At the PBE level, cubic SnSb (tin antimonide) (space group #221) (on the lattice of BiSb) shows a D(E) averaged from about 0.2 eV below to about 0.2 eV above EF of 0.642 states/eV per atom and a Fermi-surface average of vF of 11.76 10⁵ m/s.
According to PBE, Hf3Pd (space group P63/mmc) (at 5 GPa) has a D(E) averaged from about 0.2 eV below to about 0.2 eV above EF of 1.050 states/eV per atom.